Calculated properties

Calculations on the reaction Rh(MeCp)* + O* → Rh(cyclo[C(CH2)CHCHCHCH])* + OH* on Rh(211) with harmonic transition-state theory on r2SCAN+rVV10//rev-vdW-DF2 (remark: the same calculation in rev-vdW-DF2 missed its lab check on barriers; the slab's lower magnetic state isn't used) yield a log10 of the forward rate constant in s⁻¹ (200 °C, per site at unit coverages) of -0.5, a log10 of the forward rate constant in s⁻¹ (300 °C, per site at unit coverages) of 1.8, a log10 of the forward rate constant in s⁻¹ (400 °C, per site at unit coverages) of 3.5 and a log10 of the backward rate constant in s⁻¹ (300 °C, per site at unit coverages) of -3.0.
With harmonic transition-state theory on rev-vdW-DF2, we obtain for the reaction MoI2* + H* → MoI* + HI* on Mo(111) (remark: this method missed its lab check on barriers; a much lower path may exist; no saddle was found on the path) a log10 of the forward rate constant in s⁻¹ (200 °C, per site at unit coverages) of -15.3, a log10 of the forward rate constant in s⁻¹ (300 °C, per site at unit coverages) of -9.8, a log10 of the forward rate constant in s⁻¹ (400 °C, per site at unit coverages) of -5.8 and a log10 of the backward rate constant in s⁻¹ (300 °C, per site at unit coverages) of 11.0.
Calculations on the reaction Ru(C2H5)Cp(CO)* → RuCp(CO)* + C2H5* on Ru(10-11) with harmonic transition-state theory on RPBE//rev-vdW-DF2 (remark: a bond is so stretched that an adsorbate may be little more than its pieces; the barrier may be far too high, as the path may not begin at the reactant's lowest pose; the path may not begin at the reactant's pose) yield a log10 of the forward rate constant in s⁻¹ (200 °C) of -0.1, a log10 of the forward rate constant in s⁻¹ (300 °C) of 1.9 and a log10 of the forward rate constant in s⁻¹ (400 °C) of 3.4.
Calculations on the reaction CCHCHCHC* → CCHCHCC* + H* on Ir(211) with harmonic transition-state theory on RPBE//rev-vdW-DF2 yield a log10 of the forward rate constant in s⁻¹ (200 °C) of 5.0, a log10 of the forward rate constant in s⁻¹ (300 °C) of 6.5, a log10 of the forward rate constant in s⁻¹ (400 °C) of 7.5 and a log10 of the backward rate constant in s⁻¹ (300 °C, per site at unit coverages) of 4.4.